crystal  theory  remark  log10 of the desorption rate constant in s⁻¹ (200 °C)  log10 of the desorption rate constant in s⁻¹ (300 °C)  log10 of the desorption rate constant in s⁻¹ (400 °C)
Al(CH3CH(CH2)CH3)3 adsorbed on Al-terminated NiAl(100)  detailed balance with unit sticking on r²SCAN+rVV10//rev-vdW-DF2  the same calculation in rev-vdW-DF2 missed its lab check on binding energies; some starts fell apart, so it may be short-lived  -1.2  2.4  4.8